the (100) Ti8Si surface [I4/mmm] (8.6 Å thick layer) was studied in HSE06, where its calculated bandgap equals 0.00 eV.

Within SCAN+rVV10, Ba2SrV3O9 [P-3m1] is found to have a calculated bandgap of 0.00 eV.

Within HSE06, the (100) PdNiAu6 surface [I4/mmm] (8.1 Å thick layer) is found to have a calculated bandgap of 0.00 eV.

MgHg2SSe2 [Cmc21] was studied in HSE12s, where its calculated bandgap equals 1.35 eV.